First-principles data

calcium fluorosilicate (Fm3̄m)
functional: PBEsol
remark: doubtful
hole mass (harmonic mean over directions): 4.688 m_e

Al₃PAs₂ (P3m1)
functional: PBEsol
hole mass (harmonic mean over directions): 0.274 m_e
shear modulus (Hill average): 41.30 GPa
Young's modulus (Hill average): 105.1 GPa
elastic constant C11: 140.0 GPa
elastic constant C12: 49.68 GPa

NaLi2P (Fm-3m)
functional: vdW-DF-cx
hole mass (harmonic mean over directions): 0.368 m_e
shear modulus (Hill average): 28.50 GPa
Young's modulus (Hill average): 68.25 GPa
elastic constant C11: 69.80 GPa
elastic constant C12: 21.48 GPa

Na₂AgTlCl₆ (R3)
functional: r²SCAN
remark: doubtful
hole mass (harmonic mean over directions): 2.218 m_e

NbOIBr2 (C2)
functional: r²SCAN
hole mass (harmonic mean over directions): 1.714 m_e

AsSeI (P3m1)
functional: PBEsol+D3+SOC
hole mass (harmonic mean over directions): 0.645 m_e

Zn₂Ge₂P₃As (C2)
functional: PBEsol
hole mass (harmonic mean over directions): 0.171 m_e
shear modulus (Hill average): 48.27 GPa
Young's modulus (Hill average): 120.4 GPa
Poisson's ratio (Hill average): 0.247
longitudinal speed of sound in a polycrystal: 5.629 km/s

Rb₆OTe₂ (Fm3̄m)
functional: r2SCAN+D3(BJ)-ATM
hole mass (harmonic mean over directions): 0.703 m_e

GaAl₄As₅ (Imm2)
functional: r²SCAN
hole mass (harmonic mean over directions): 0.240 m_e

BaPtS6 (P-1)
functional: PBEsol
remark: doubtful
hole mass (harmonic mean over directions): 0.945 m_e

NaAgTiF₆ (P312)
functional: LDA
remark: doubtful
hole mass (harmonic mean over directions): 6.508 m_e

Al2Ga2SnSb2Te (C2)
functional: PBEsol
hole mass (harmonic mean over directions): 0.154 m_e
highest zone-centre vibration of the computed cell: 321.2 cm⁻¹
energy of mixing from Ga4SnSb2Te and Al4SnSb2Te in the I-42m structure: 1.380 meV/atom

Ba4Tl3InBi4 (Cm)
functional: optPBE-vdW
hole mass (harmonic mean over directions): 0.501 m_e

Mg₃SSeTe (Cm)
functional: HISS+SOC
remark: doubtful
hole mass (harmonic mean over directions): 0.683 m_e

Cs₂K₂OAt₂ (I4/mmm)
functional: r2SCAN+D3(BJ)
remark: doubtful
hole mass (harmonic mean over directions): 2.706 m_e

Pb₃CdTe₄ (C2/m)
functional: r²SCAN
hole mass (harmonic mean over directions): 0.165 m_e

HgGaBr₄ (P1̄)
functional: r2SCAN+D3(BJ)
hole mass (harmonic mean over directions): 1.251 m_e

Cs₂RbKI₄ (Cmmm)
functional: r²SCAN
remark: doubtful
hole mass (harmonic mean over directions): 1.226 m_e

Pb2Zn2Se3Te (C2)
functional: PBEsol
remark: doubtful
hole mass (harmonic mean over directions): 0.577 m_e

Na3LiH4 (Pm-3m)
functional: PBEsol
hole mass (harmonic mean over directions): 0.962 m_e
shear modulus (Hill average): 23.07 GPa
Young's modulus (Hill average): 53.43 GPa
highest zone-centre vibration of the computed cell: 903.6 cm⁻¹
Poisson's ratio (Hill average): 0.158
longitudinal speed of sound in a polycrystal: 6.546 km/s

Al₂SeSCl₂ (P1̄)
functional: vdW-DF-cx
hole mass (harmonic mean over directions): 1.897 m_e

Cd₂HgZnTe₄ (Pmm2)
functional: r²SCAN
hole mass (harmonic mean over directions): 0.166 m_e

ZnBi₂TiO₆ (R3)
functional: TM
hole mass (harmonic mean over directions): 1.444 m_e

Li2GaBSe4 (I-4)
functional: PBEsol
hole mass (harmonic mean over directions): 0.423 m_e
shear modulus (Hill average): 21.16 GPa
Young's modulus (Hill average): 55.07 GPa
elastic constant C11: 72.64 GPa
elastic constant C12: 25.44 GPa